tetragonal CsRbBr2F2 [I4mm] by HSE06 hybrid DFT -> calculated smallest direct gap 3.886 eV
trigonal Y2SSeH2(11-20) [P-3m1], d_slab = 3.8 Å by HISS -> calculated smallest direct gap 2.842 eV
tetragonal ordered Mg0.2Hg0.8Se(100) [I-4m2], d_slab = 6.5 Å by N12-SX -> calculated smallest direct gap 1.356 eV
monoclinic ZrPtSSe3 [Pm], 2D form, 2-layer by r2SCAN+D3(BJ) -> calculated smallest direct gap 0.746 eV